Simulation summary

When CsCl (space group Pm-3m) (-4.5% biaxial strain in the (110) plane) is calculated with DFT (LDA), the strain energy per atom is 24.98 meV/atom and the mean biaxial stress (tension positive) is -3.136 GPa.

We ran PBE+D3(BJ) on Al2AsSb (space group P-4m2, tetragonal) (lattice fixed to that of Ga2AsSb) (remark: without LO-TO splitting) and found that its maximum zone-center phonon frequency (no LO-TO splitting) is 358 cm⁻¹.

As measured, unstrained SnS2 (P-3m1) has a density of 4.5 g/cm³ (288 to 298 K). As measured, unstrained SnS2 (hP3, P-3m1) has a = 3.64 Å. When 2H-SnS2 (space group P-3m1) (-1.2% uniaxial strain along [1-100]) is calculated with PBE+D3(BJ), the unit-cell parameter a is 3.639 Å, the c lattice constant is 5.830 Å, the crystallographic density D_x is 4.508 g/cm3, the average nearest-neighbor distance ⟨d_NN⟩ is 2.568 Å, the shortest bond length from Sn to its first coordination sphere is 2.568 Å and the d_max from Sn to its first coordination shell is 2.584 Å.

When rock-salt TiN (space group Fm-3m) (+1.5% biaxial strain in the (001) plane) is calculated with revTPSS, the DOS within ~0.2 eV of E_F is 0.427 states/eV per atom, the average band velocity magnitude at E_F is 7.007 10⁵ m/s, the strain energy per atom is 7.389 meV/atom and the mean biaxial stress (tension positive) is 9.557 GPa.

When HfBaO2S (space group P4/mmm, tetragonal) is calculated with CHGNet 0.3.0 (machine-learned potential), the bulk modulus is 105 GPa.

When Ga2Ni2Y2O9 (space group Pbam, orthorhombic) is calculated with DFT-r2SCAN, the largest atomic spin magnetic moment is 1.210 μB.

When CuAlTe2 (copper aluminium ditelluride) (space group P3m1, trigonal) (-1% equibiaxial strain in (0001)) is calculated with AM05, the atomic volume is 27 Å³ per atom.

We ran DFT-PBEsol on NiPtMn6N2 (space group P4/mmm, tetragonal) and found that its DOS within ~0.2 eV of E_F is 1.228 states/eV per atom.